Crystal & Space group & System & Method & Remark & Result \\
\hline
reaction MoH2Cp2* → MoHCp2* + H* on Si-terminated tetragonal MoSi2(112) precovered with 6.1 Cl per nm² & - & cell cross-section 1.65 nm^2 & optB88-vdW//rev-vdW-DF2 & the same calculation in rev-vdW-DF2 missed its lab check on clean surfaces' barriers; the surface itself rearranges; the layer rearranges into a higher form than its reference, and a lower one may exist; the search may have missed a lower arrangement of the layer; may include a further rebuilding of the surface; getting through the layer probably has a higher barrier & transition-state energy relative to the gas-phase reactant -0.56 eV \\
amorphous In-Zn oxide (In:Zn = 1:1) & - & In atom (bonded to 6 O; 3.56 Å from the defect) at an O vacancy holding two H (charge +2; as one H on metal and a hydroxyl; the missing O was bonded to 2 In and 2 Zn; nearest metals Zn at 1.9 Å, In at 2.1 Å, Zn at 2.6 Å, In at 3.0 Å and In at 3.6 Å) & r2SCAN & such values missed their lab check, which had only other elements; a learned potential made the glass & quadrupole coupling constant C_Q of ¹¹⁵In -273 MHz; quadrupolar asymmetry parameter η$_Q$ 0.55 \\
a shorted capacitor of polar (Pca21) HfO2 (111) between Ru(0001) electrodes & - & 6 cation planes thick, hcp Ru strained to fit the film, abrupt single-domain model, polarization counted from cubic fluorite, with 1/2 N added for each outermost cation at its top interface, polarized toward the top interface & r2SCAN+rVV10 & not checked against measurements & zero-field out-of-plane polarisation of the structure at the film centre, referenced to the cubic fluorite phase 36.5 μC/cm2; D at the film center 37.5 μC/cm2; out-of-plane strain at the film centre with respect to bulk constrained to the same in-plane lattice -0.1 %; average out-of-plane polar off-centering of cations relative to anions in the bulk 0.17 Å \\
Al$_3$Sc (scandium trialuminide) & #221 & randomly distributed substitutional Ni on Al sites, 2.9 defects per 100 lattice sites, i.e. 4% of the Al sublattice, static lattice, directionally averaged & LDA + Kubo-Greenwood on PBEsol geometries & - & ρ$_0$ 25.9 μΩ·cm; ratio of residual resistivity ρ$_0$ to defect content 9.0 μΩ cm per % of sites \\
the reaction SiH4* → SiH3* + H* on Si-terminated tetragonal WSi2(112) precovered with 7.2 Si per nm² & - & 1.24 nm² cell & rev-vdW-DF2 & - & Si–H distance in the transition state, breaking bond 1.74 Å; absolute value of the transition-state imaginary frequency, frozen slab 182 cm-1; net atomic Bader charges summed over the adsorbate in the transition state -0.28 e; zero-point energy correction to the forward activation energy -0.04 eV \\
a free-standing (-111) film of 6 cation layers cut from monoclinic (P21/c) Hf0.5Zr0.5O2 & - & Hf and Zr in alternate planes, bare, doped with 2 Nd for Hf and 1 O vacancy per 44 Å² cell, dopants in the outermost cation layer & r2SCAN+rVV10 & not checked against measurements & mean effective co-ordination number of neodymium 5.45; average length of the bonds formed by neodymium 2.329 Å; average Bader effective charge of Nd 2.15 e; closest Nd···Nd contact distance 3.59 Å; shortest Nd–V_O distance 2.02 Å; change in bond vectors far from the dopant atoms (mean) 0.01 Å \\
amorphous InZnO_x (In/Zn = 2/1) & - & O atom (bonded to 4 In; 2.91 Å from the defect) at an O vacancy (charge +2; the missing O was bonded to 3 In; nearest metals In at 2.0 Å, In at 2.3 Å, Zn at 3.3 Å, In at 3.3 Å and In at 3.6 Å) & r2SCAN & not checked against measurements; a learned potential made the glass; the structure isn't a minimum in HSE06; includes a lasting rearrangement of the glass; without the cell's charged background, about 0.2 eV higher per unit of positive charge; with the core hole its sign may differ & ΔE$_B$(O 1s, initial state) with respect to the pristine-film O average -0.20 eV; O 1s binding energy shift without final-state effects, relative to the same atom in the absence of the defect -0.14 eV \\
TaN (tantalum nitride) & #189 & cleavage along the (10$\bar{1}$0) plane, ε structure, separation between atomic layers 1.50 Å apart, terminations Ta+N and Ta & r2SCAN & r2SCAN probably overstates the clean faces' magnetism & energy per unit area to pull the two half-crystals rigidly apart by 0.15 Å 0.271 J/m2; energy per unit area to pull the two half-crystals rigidly apart by 0.3 Å 0.916 J/m2; energy per unit area to pull the two half-crystals rigidly apart by 0.45 Å 1.735 J/m2; energy per unit area to pull the two half-crystals rigidly apart by 0.51 Å 2.080 J/m2; energy per unit area to pull the two half-crystals rigidly apart by 0.6 Å 2.597 J/m2; energy per unit area to pull the two half-crystals rigidly apart by 0.8 Å 3.680 J/m2 \\
amorphous 2:3:1 indium-gallium-zinc oxide & - & Ga atom (bonded to 4 O; 3.45 Å from the defect) at interstitial H (charge -1; as H on metal; nearest metals In at 2.0 Å, In at 2.0 Å, Ga at 2.6 Å, Zn at 3.2 Å and In at 3.3 Å) & HSE06 on r2SCAN geometries & such values missed their lab check; a learned potential made the glass; usually not the lowest form at this charge & NQCC C_Q for Ga-71 10.0 MHz \\
H-covered InN(0001) & - & reaction H* + H* → H2(g) (recombinative desorption) at two neighbouring top atoms (In-H and In-H), H on three top atoms in four, 1.30 nm² cell & RPBE//r2SCAN+rVV10 & not checked against measurements & reaction energy to the separated products 0.39 eV \\
SiH$_3$ adsorbed on the N(CH$_3$)$_2$-precovered Si-terminated NbSi$_2$(10$\bar{1}$2) surface (3.9 N(CH$_3$)$_2$/nm²) & - & cell cross-section 1.53 nm^2 & r2SCAN+rVV10//rev-vdW-DF2 & the same calculation in rev-vdW-DF2 missed its lab check on clean surfaces & formation energy (reference species: SiH$_4$(g), H$_2$(g)) -0.49 eV; coverage-induced change in adsorption energy from the clean surface (positive if weaker) 0.49 eV \\
Al$_7$InN$_8$ & #8 & Pd-on-In substitution ($\mathrm{Pd_{In}}$), ordered phase of the alloy & HSE06 & less sure for a partly filled d or f shell; a charge may not be stable; the host's gap may be too narrow & (2+/+) thermodynamic transition level above the valence band edge 0.22 eV; (2+/+) thermodynamic transition level below the conduction band edge 4.32 eV; (2-/3-) thermodynamic transition level above the valence band edge 4.33 eV; (2-/3-) thermodynamic transition level below the conduction band edge 0.21 eV \\